DFT results

Mo(acac)3* -> Mo(CH₃C(O)CC(CH₃)O)(acac)2* + H* on Mo(110), NH precoverage 6.8 per nm², 1.75 nm² cell, acac: acetylacetonate | optB88-vdW//rev-vdW-DF2 (remark: the same calculation in rev-vdW-DF2 missed its lab check on clean surfaces' barriers) | intrinsic activation energy of the surface step, from the adsorbed reactant: 0.52 eV | transition-state energy referenced to the vapor-phase reactant: -3.59 eV | ΔΔE_TS (covered − clean, each vs. gas phase): 2.27 eV
reaction Ru(CH2CHCHCH2)(PhEt)* → Ru(PhEt)* + CH2CHCHCH2* on Ru(0001) precovered with 7.5 H per nm², 1.59 nm² cell, PhEt: ethylbenzene | RPBE//rev-vdW-DF2 (remark: a bond is so stretched that an adsorbate may be little more than its pieces; the barrier may be far too high, as the path may not begin at the reactant's lowest pose; DFT didn't follow the whole path) | intrinsic activation energy of the surface step, from the adsorbed reactant: 1.42 eV
the reaction CH3OH* → CH3O* + H* on Rh(111) precovered with 1.3 acac per nm², 1.57 nm² cell, acac: acetylacetonate | optB88-vdW//rev-vdW-DF2 (remark: the same calculation in rev-vdW-DF2 missed its lab check on clean surfaces' barriers) | intrinsic activation energy of the surface step, from the adsorbed reactant: 0.97 eV | transition-state energy relative to the separately adsorbed products: 0.94 eV
reaction Al(CH₃)₃* → Al(CH₃)₂* + CH₃* on Al/Sc-terminated Al₃Sc(111) precovered with 7.7 Br per nm², slab area 1.16 × 10⁻¹⁴ cm² per cell | RPBE//rev-vdW-DF2 (remark: the reactant is unbound in this method, so this means little) | intrinsic activation energy of the surface step, from the adsorbed reactant: 2.82 eV
the reaction Al(CH3CH(CH2)CH3)2(dmap)* → Al(CH3CH(CH2)CH3)(dmap)* + CH3CH(CH2)CH3* on Al/Cu-terminated η2-CuAl(001) (axes b < c < a), dmap: 1-dimethylamino-2-propoxide | r2SCAN+rVV10//rev-vdW-DF2 (remark: the same calculation in rev-vdW-DF2 missed its lab check) | intrinsic activation energy of the surface step, from the adsorbed reactant: 0.28 eV | transition-state energy referenced to the vapor-phase reactant: -2.24 eV
reaction Al(iPr-amd)(CH3)* → Al(CH3)* + iPr-amd* on Co(0001), iPr-amd: N,N'-diisopropylacetamidinate | r2SCAN+rVV10//rev-vdW-DF2 (remark: the same calculation in rev-vdW-DF2 missed its lab check) | intrinsic activation energy of the surface step, from the adsorbed reactant: 0.63 eV
the reaction RhCl(CO)2* → RhCl(CO)* + CO* on Si-terminated MnP-type RhSi(011) (axes b < a < c) precovered with 12.6 Si per nm², 1.58 nm² cell | optB88-vdW//rev-vdW-DF2 (remark: the same calculation in rev-vdW-DF2 missed its lab check on clean surfaces' barriers; the surface itself rearranges; an adsorbed state may be short-lived; it may split as it lands; the search may have missed a lower arrangement of the layer; only an estimate, as no saddle converged) | intrinsic activation energy of the surface step, from the adsorbed reactant: 1.00 eV
the reaction SiFI3* → SiI3* + F* on Co/Si-terminated CoSi2(110) | rev-vdW-DF2 (remark: this method missed its lab check; the path may rise further; only an estimate, as no saddle converged; further bonds break past the saddle) | intrinsic activation energy of the surface step, from the adsorbed reactant: 0.00 eV | transition-state energy referenced to the vapor-phase reactant: -1.04 eV
loss of one F atom from adsorbed HfF₄ to the Hf/N-terminated HfN(100) surface, leaving HfF₃* and F* | rev-vdW-DF2 (remark: this method missed its lab check) | intrinsic activation energy of the surface step, from the adsorbed reactant: 1.23 eV | transition-state energy referenced to the vapor-phase reactant: -2.00 eV
Co(CO)₃(NO)* → Co(CO)₂(NO)* + CO* on the Al/Co-terminated CoAl(110) surface with 14.3 preadsorbed Al atoms/nm², slab area 0.91 × 10⁻¹⁴ cm² per cell | r2SCAN+rVV10//rev-vdW-DF2 (remark: the same calculation in rev-vdW-DF2 missed its lab check on clean surfaces' barriers; the surface itself rearranges; the layer rearranges into a lower form than its reference; an adsorbed state may be short-lived; only an estimate, as no saddle converged; the slab's lower magnetic state isn't used) | intrinsic activation energy of the surface step, from the adsorbed reactant: 0.63 eV
reaction WH2Cp2* → WHCp2* + H* on W(110) | rev-vdW-DF2 (remark: this method missed its lab check; an adsorbate's ring lies on the surface, and has nearly left its metal; it probably has a faster way to split) | intrinsic activation energy of the surface step, from the adsorbed reactant: 0.25 eV
Br loss from SiHBr* to give SiH* and Br* on the Si-terminated (210) facet of HfSi (axis convention b < c < a) | rev-vdW-DF2 (remark: this method missed its lab check) | intrinsic activation energy of the surface step, from the adsorbed reactant: 0.04 eV
the reaction Al(C2H5)3* → Al(C2H5)2* + C2H5* on Al/Ir-terminated IrAl(110) precovered with 2.9 PF3 per nm², 1.02 nm² cell | rev-vdW-DF2 (remark: this method missed its lab check on clean surfaces' barriers; a bond is so stretched that an adsorbate may be little more than its pieces; an adsorbed state may be short-lived; it may split as it lands; the barrier may be far too high, as the path may not begin at the reactant's lowest pose; the saddle has no imaginary mode on a rigid slab) | intrinsic activation energy of the surface step, from the adsorbed reactant: 0.45 eV
dissociation of adsorbed SiH₃N(CH₃)₂ into adsorbed N(CH₃)₂ and SiH₃ on Si-terminated NbSi₂(101̄2) with 9.1 preadsorbed Cl atoms per nm², slab area 1.53 × 10⁻¹⁴ cm² per cell | RPBE//rev-vdW-DF2 (remark: the surface itself rearranges; an adsorbed state may be short-lived; the layer has a lower arrangement that the search missed; the layer rearranges into a higher form than its reference, and a lower one may exist; the search may have missed a lower arrangement of the layer; may include a further rebuilding of the surface; the reactant is unbound in this method, so this means little) | intrinsic activation energy of the surface step, from the adsorbed reactant: 2.11 eV
the reaction Zr(CH3)Br3* → ZrBr3* + CH3* on Al-terminated D023-ZrAl3(110) | r2SCAN+rVV10//rev-vdW-DF2 (remark: the same calculation in rev-vdW-DF2 missed its lab check; the saddle has no imaginary mode on a rigid slab) | intrinsic activation energy of the surface step, from the adsorbed reactant: 0.69 eV
dissociation of adsorbed Si₃H₈ into adsorbed SiH₃SiHSiH₃ and adsorbed H on the Si-terminated (011) surface of PtSi (b < a < c setting) precovered with 6.3 Cl per nm², slab area 1.58 × 10⁻¹⁴ cm² per cell | r2SCAN+rVV10//rev-vdW-DF2 (remark: the same calculation in rev-vdW-DF2 missed its lab check on clean surfaces' barriers; the surface itself rearranges) | intrinsic activation energy of the surface step, from the adsorbed reactant: 0.76 eV | transition-state energy relative to the separately adsorbed products: 0.66 eV | transition-state energy referenced to the vapor-phase reactant: 0.40 eV